First-principles data

- Zr6SiSb2 in P31m, trigonal, neutral antimony-on-zirconium antisite (Sb(Zr)) (11-fold site), calculated in a cell of 27 atoms: HSE06 (remark: doubtful: the average over energy may be far from the value at the Fermi level itself, and can even change the other way) density of states N(E) averaged over approximately E_F ± 0.4 eV 0.379 states/eV per atom
- GeSi11 in R3, rhombohedral, neutral silicon-site vacancy (V(Si)) (site 3 of 7), calculated in a cell of 48 atoms: PBEsol (remark: doubtful) total spin magnetic moment of the cell 0.243 μB, maximum spin magnetic moment on a single atom 0.023 μB
- Au4AgBa2Sb3 in C222, orthorhombic, zinc-on-gold substitution (Zn(Au)) (site 3 of 3), 1/12 substitution: PET-OMAD-S (machine-learned potential) substitution energy E_sub 0.32 eV
- Mo2Y2Ge2C, slab model of the (100) surface, thickness ≈ 9 Å, indices referred to the ordered cell, Cr substituted for the outermost Mo: HSE06 density of states N(E) averaged over approximately E_F ± 0.2 eV 0.334 states/eV per atom, near-E_F spin polarization -33.75 %, maximum spin magnetic moment on a single atom 3.012 μB
- GaFeMn2 in P4/mmm, tetragonal, neutral manganese-site vacancy (V(Mn)), supercell size: 32 atoms, reference: pure elements: r2SCAN (remark: doubtful: it relaxed to a cell whose proportions differ from the given one's by over 8%) defect formation enthalpy ΔH_f 1.52 eV
- PtAuAg2 in Pmm2, (110) surface, 6.9 Å film: PBEsol surface energy 1.19 J/m^2
- PtCo2Fe9 in P4/mmm, tetragonal, neutral platinum-on-iron antisite (Pt(Fe)) (next to 4 Co and 10 Fe), calculated in a cell of 24 atoms: optB88-vdW density of states N(E) averaged over approximately E_F ± 0.4 eV 0.784 states/eV per atom, near-E_F spin polarization -42.76 %, total spin magnetic moment of the cell 53.46 μB, maximum spin magnetic moment on a single atom 2.729 μB
- Al3Cu2Sr4(010) slab in C2/m, monoclinic, 6.0-Å-thick slab: optPBE-vdW density of states N(E) averaged over approximately E_F ± 0.2 eV 0.777 states/eV per atom